First-principles data

Cd2Si2AsP3 (space group C2) was studied in r2SCAN, where its mean electron effective mass equals 0.37 m_e.
Within r2SCAN, ordered AuIn1.5Ga0.5 (space group P-4m2) is found to have a nearest neighbours (Au–Ga) of 2.77 Å and a nearest neighbours (Au–In) of 2.77 Å.
CsRb2CeF6 (space group P2_1/c) was studied in r2SCAN+U, where its mean electron effective mass equals 0.58 m_e.
Cs3CaCd2Br9 (space group P-3m1) was studied in r2SCAN+rVV10, where its hole mass (in the ab plane) equals 1.9 m_e and its hole mass (along c) equals 2.0 m_e.
C12H10O2 (space group P2_1/c) was studied in HSE06, where its calculated least direct gap equals 3.27 eV and its calculated band gap with spin-orbit coupling equals 3.27 eV.
ordered Hf0.25Zr0.75Nb2 (space group R3m) was studied in r2SCAN, where its nearest neighbours (Nb–Nb) equals 2.76 Å, its nearest neighbours (Hf–Nb) equals 3.23 Å and its nearest neighbours (Zr–Nb) equals 3.23 Å.
Within r2SCAN+U, PbCrNbO6 (space group P-31c) is found to have an electron mass (in the ab plane) of 1.6 m_e and an electron mass (along c) of 1.5 m_e.
Within r2SCAN, HfRh4Ga3 (space group P4/mmm) is found to have a unscreened plasma energy of free electrons of 4.23 eV, a least unscreened plasma energy over polarisations of 3.36 eV, a lowest plasmon of 18.87 eV, a sunlight absorbed by an opaque piece of 49 %, a daylight through a 10 nm film of 25 % and a width of hyperbolic range of 0.00 eV.
K2Bi2SeS3 (space group P1) was studied in r2SCAN+rVV10 shifted to the HSE06 gap, where its refractive index at 589 nm (at 18° from b) equals 2.64, its refractive index at 589 nm (at 45° from c) equals 3.04 and its refractive index at 589 nm (at 24° from a) equals 3.61.
Within r2SCAN+rVV10 shifted to the HSE06 gap, C14H11N3O2 (space group P-1) is found to have an onset of direct absorption at 1 per μm of 3.03 eV, a calculated onset above band gap of 0.09 eV, an onset of direct absorption at 10 per μm of 3.99 eV, a direct absorption at 589 nm of 0.00 per μm and an efficiency of an ideal solar cell 0.5 μm thick by direct absorption of 3.2 %.
Within HSE06, Cs2LiCr3F12 (space group R-3m) is found to have a calculated least direct gap of 4.84 eV.
La3ZnN (space group Pnma) was studied in r2SCAN+rVV10, where its mean Bader charge (La) equals 1.20 e, its mean Bader charge (Zn) equals -1.75 e and its mean Bader charge (N) equals -1.84 e.
Within r2SCAN, Mg8NiGa2 (space group C2/m) (remark: metallic, and in good metals electrons carry most of the heat) is found to have a bulk over shear modulus of 1.89, a longitudinal sound speed of 5.33 km/s, a transverse sound speed of 2.97 km/s, a mean sound speed of 3.31 km/s, a Debye temperature of 367 K and a minimum lattice thermal conductivity of 0.87 W/(m K).
Within HSE06, BNH2F2 (space group Cmc2_1) is found to have a calculated band gap of 9.93 eV.
Within r2SCAN+rVV10, K6HBr5 (space group C2/m) is found to have a hole mass (along [101]) of 23 m_e, a hole mass (along b) of 37 m_e and a hole mass (along [10−1]) of 42 m_e.
Within r2SCAN, Sm5Ga3 (space group P4/ncc) (remark: 4f moments left out) is found to have a log moment slope with log volume of -2.98 and a hydrostatic bulk modulus of 53.9 GPa.